Simulation summary

Calculations on the band of the symmetric C-H stretch of CH3 bonded to C (6 modes per cell) at the reacting site after the step N-H* + Mo(NtBu)2(NMe2)2 → N-Mo(NtBu)2(NMe2)* + HNMe2 on β-Si3N4(0001) with 6.0 NH2 and 6.0 NH per nm² (1.5 nm² cell) with rev-vdW-DF2 (remark: not checked against measurements; the product may have lower forms) yield an integrated IR absorption intensity per cell, polarised along the surface normal of 39 km/mol.
With r2SCAN+rVV10, we obtain for the band of the Si-H stretch of SiH bonded to three Si (one mode per cell) at the reacting site after the step GeH4(g) → GeH3* + H* (at two neighbouring top atoms (bare Si and bare Si)) on otherwise H-covered Si(111) (1.2 nm² cell) (remark: not checked against measurements; the product may have lower forms) an integrated IR absorption intensity per cell, polarised along the surface normal of 12 km/mol.
With rev-vdW-DF2, we obtain for the band of the C-C stretch of CH2 bonded to two C (mixed with the rock of CH2 bonded to two C; wag of CH2 bonded to two C; the highest in wavenumber of 4 such; one mode per cell) at the reacting site after the step O-H* + Ir(EtCp)(cod) → O-Ir(cod)* + EtCpH (cod = 1,5-cyclooctadiene) on α-cristobalite SiO2(101) with a single-silanol density of 4.9 nm⁻² (A_cell = 1.6 nm²) (remark: not checked against measurements; the product may have lower forms) an integrated IR absorption intensity per cell, polarised along the surface normal of 0.9 km/mol.
With rev-vdW-DF2, we obtain for the band of the bend of NH bonded to three Al (the 2nd highest in wavenumber of 4 such; one mode per cell) at the reacting site before the step N-H* + N-Hf(NH2)3* → (N)2Hf(NH2)2* + NH3 (earlier: HfCl4 binds at N-H and loses Cl as HCl, then NH3 replaces the grafted group's Cl with NH2, releasing HCl (three times)) on AlN(10-10) passivated with one NH2 group on every outermost Al and one H atom on every outermost N (A_cell = 0.9 nm²) (remark: not checked against measurements) an integrated IR absorption intensity per cell, polarised along the surface normal of 0.5 km/mol.